At the HSE12s level, a Ge atom occupying a Si lattice site (Ge_Si) (site 2 of 3) in ZnSi₃O₇ (space group Cc, monoclinic) (1 of 12 replaced) shows a theoretical largest energy gap near the Fermi level of 6.373 eV and a theoretical E_gap (HOMO-LUMO) of 6.373 eV. At the sX-LDA level, a neutral In-on-Ga antisite (site 1 of 3) in In2Ga3P4As (space group Cm) (30-atom cell) shows a theoretical largest energy gap near the Fermi level of 0.751 eV and a theoretical E_gap (HOMO-LUMO) of 0.751 eV. Measurements on undoped Cu2ZnSiS4 (α, orthorhombic) find a band gap of 3.04 eV. At the DD-RSH-CAM level, an In atom occupying a Zn lattice site (In_Zn) in stannite Cu₂ZnSiS₄ (space group I-42m, tetragonal) (1 of 4 replaced) shows a theoretical largest energy gap near the Fermi level of 1.496 eV and a theoretical E_gap (HOMO-LUMO) of 0.000 eV. According to HSE06, Si substituting for Ge in HfGeO4 (space group C2/c) (1 in 4) has a theoretical largest energy gap near the Fermi level of 6.247 eV and a theoretical E_gap (HOMO-LUMO) of 6.247 eV.